Computed values

ZnTe in F-43m, Pd on Zn's site, in the growth that favours it most, with chemical potentials relative to the elements of -0.45 eV for Pd and -0.77 eV for Zn by r2SCAN+rVV10 with HSE06 band edges (remark: not checked against measurements) → charge-state +1 formation energy (E<sub>F</sub> at the VB maximum) 1.21 eV, charge-state 0 formation energy (E<sub>F</sub> at the VB maximum) 1.45 eV, charge-state -1 formation energy (E<sub>F</sub> at the VB maximum) 2.36 eV, charge-state -2 formation energy (E<sub>F</sub> at the VB maximum) 3.97 eV, defect formation enthalpy with the Fermi energy at midgap 1.20 eV
MgZn3Se4 in P-43m, interstitial P, an ordered alloy, in the growth that favours it most, with chemical potentials relative to the elements of 0 eV for P by r2SCAN with HSE06 band edges (remark: a lower state may be missing; not checked against measurements) → charge-state +2 formation energy (E<sub>F</sub> at the VB maximum) 1.41 eV, charge-state +1 formation energy (E<sub>F</sub> at the VB maximum) 1.64 eV, charge-state 0 formation energy (E<sub>F</sub> at the VB maximum) 3.10 eV, charge-state -1 formation energy (E<sub>F</sub> at the VB maximum) 4.80 eV, defect formation enthalpy with the Fermi energy at midgap 2.95 eV
cubic Mg<sub>3</sub>CdTe<sub>4</sub> in P-43m, Ag at an interstitial site, an ordered alloy, in the growth that favours it most, with chemical potentials relative to the elements of 0 eV for Ag by r2SCAN+rVV10 with HSE06 band edges (remark: a lower state may be missing; not checked against measurements) → charge-state +1 formation energy (E<sub>F</sub> at the VB maximum) -0.56 eV, charge-state 0 formation energy (E<sub>F</sub> at the VB maximum) 2.04 eV, defect formation enthalpy with the Fermi energy at midgap 0.82 eV
cubic GaAl<sub>3</sub>P<sub>4</sub> in P-43m, Pt-for-Al substitution, an ordered alloy, with the pure elements as reservoirs by HSE (remark: a hybrid suits this metal reservoir poorly; not checked against measurements) → charge-state -2 formation energy (E<sub>F</sub> at the VB maximum) 5.63 eV
luzonite-type Ga<sub>3</sub>AlAs<sub>4</sub>, Rh-for-Al substitution, an ordered alloy, in the growth that favours it most, with chemical potentials relative to the elements of -1.3 eV for Rh and -1.03 eV for Al by r2SCAN with HSE06 band edges (remark: the defect may not keep this charge in a larger cell; not checked against measurements) → charge-state -3 formation energy (E<sub>F</sub> at the VB maximum) 7.13 eV
tetragonal InAlP<sub>2</sub> in P-4m2, B at an interstitial site, with the pure elements as reservoirs by HSE (remark: a lower state may be missing; not checked against measurements) → charge-state -2 formation energy (E<sub>F</sub> at the VB maximum) 7.96 eV
zinc-blende BAs, Ir-for-B substitution, in the growth that favours it most, with chemical potentials relative to the elements of -1.97 eV for Ir and -0.24 eV for B by r2SCAN with HSE06 band edges (remark: not checked against measurements) → charge-state +2 formation energy (E<sub>F</sub> at the VB maximum) 3.79 eV, charge-state +1 formation energy (E<sub>F</sub> at the VB maximum) 3.94 eV, charge-state 0 formation energy (E<sub>F</sub> at the VB maximum) 4.75 eV, charge-state -1 formation energy (E<sub>F</sub> at the VB maximum) 6.29 eV, charge-state -2 formation energy (E<sub>F</sub> at the VB maximum) 8.66 eV, defect formation enthalpy with the Fermi energy at midgap 4.75 eV
monoclinic Al<sub>7</sub>BN<sub>8</sub> in Cm, C-for-N substitution, an ordered alloy, on the 2a site with 1 B + 3 Al neighbours at a mean 1.83 Å, in the growth that favours it most, with chemical potentials relative to the elements of 0 eV for C and -2.59 eV for N by r2SCAN with HSE06 band edges (remark: an unsure finite-size correction; the host itself is unstable; the chemical potentials are unsure; not checked against measurements) → charge-state +5 formation energy (E<sub>F</sub> at the VB maximum) -2.04 eV
ferroelectric LiNbO<sub>3</sub> in R3c, Er-for-Nb substitution, in the growth that favours it most, with chemical potentials relative to the elements of -8.53 eV for Er and -7.72 eV for Nb by r2SCAN with HSE06 band edges (remark: the guest's 4f shell is frozen; not checked against measurements) → charge-state 0 formation energy (E<sub>F</sub> at the VB maximum) 4.24 eV, charge-state -2 formation energy (E<sub>F</sub> at the VB maximum) 7.04 eV, defect formation enthalpy with the Fermi energy at midgap 2.01 eV
trigonal YOF, As-for-O substitution, with the pure elements as reservoirs by HSE (remark: not checked against measurements) → charge-state -1 formation energy (E<sub>F</sub> at the VB maximum) 12.74 eV
orthorhombic Si<sub>2</sub>CN<sub>4</sub> in Aea2, Ni at an interstitial site, in the growth that favours it most, with chemical potentials relative to the elements of 0 eV for Ni by r2SCAN with HSE06 band edges (remark: a lower state may be missing; not checked against measurements) → charge-state +1 formation energy (E<sub>F</sub> at the VB maximum) -0.45 eV, charge-state 0 formation energy (E<sub>F</sub> at the VB maximum) 2.37 eV, charge-state -1 formation energy (E<sub>F</sub> at the VB maximum) 6.31 eV, charge-state -2 formation energy (E<sub>F</sub> at the VB maximum) 10.38 eV, defect formation enthalpy with the Fermi energy at midgap 2.37 eV
monoclinic YAl<sub>3</sub>N<sub>4</sub> in Cm, Pb-for-Al substitution, an ordered alloy, on the 2a site with 4 N neighbours at a mean 1.96 Å, in the growth that favours it most, with chemical potentials relative to the elements of 0 eV for Pb and -2.23 eV for Al by r2SCAN with HSE06 band edges (remark: the host itself is unstable; the chemical potentials are unsure; the defect may not keep this charge in a larger cell; not checked against measurements) → charge-state -3 formation energy (E<sub>F</sub> at the VB maximum) 12.03 eV
alpha-Ga<sub>2</sub>O<sub>3</sub> in R-3c, Mn at an interstitial site, in the growth that favours it most, with chemical potentials relative to the elements of -0.98 eV for Mn by r2SCAN with HSE06 band edges (remark: a lower state may be missing; an unsure finite-size correction; not checked against measurements) → charge-state +5 formation energy (E<sub>F</sub> at the VB maximum) -7.53 eV, charge-state +4 formation energy (E<sub>F</sub> at the VB maximum) -8.20 eV, charge-state +3 formation energy (E<sub>F</sub> at the VB maximum) -6.21 eV, defect formation enthalpy with the Fermi energy at midgap 0.75 eV
tetragonal GaAlSb<sub>2</sub> in P-4m2, C-for-Ga substitution, an ordered alloy, in the growth that favours it most, with chemical potentials relative to the elements of 0 eV for C and -0.41 eV for Ga by r2SCAN+rVV10 with HSE06 band edges (remark: the defect may not keep this charge in a larger cell; not checked against measurements) → charge-state -2 formation energy (E<sub>F</sub> at the VB maximum) 6.99 eV
ordered inverse spinel Zn<sub>2</sub>SnO<sub>4</sub> in P4<sub>1</sub>22, W-for-Zn substitution, on the 4a site with 6 O neighbours at a mean 2.13 Å, in the growth that favours it most, with chemical potentials relative to the elements of -1.16 eV for W and -0.48 eV for Zn by r2SCAN with HSE06 band edges (remark: a lower state may be missing; not checked against measurements) → charge-state +2 formation energy (E<sub>F</sub> at the VB maximum) -3.52 eV
cubic Ga<sub>3</sub>AlP<sub>4</sub> in P-43m, C at an interstitial site, an ordered alloy, in the growth that favours it most, with chemical potentials relative to the elements of 0 eV for C by r2SCAN with HSE06 band edges (remark: a lower state may be missing; not checked against measurements) → charge-state +2 formation energy (E<sub>F</sub> at the VB maximum) 3.65 eV, charge-state +1 formation energy (E<sub>F</sub> at the VB maximum) 3.83 eV, charge-state 0 formation energy (E<sub>F</sub> at the VB maximum) 4.50 eV, charge-state -1 formation energy (E<sub>F</sub> at the VB maximum) 5.95 eV, charge-state -2 formation energy (E<sub>F</sub> at the VB maximum) 8.35 eV, defect formation enthalpy with the Fermi energy at midgap 4.50 eV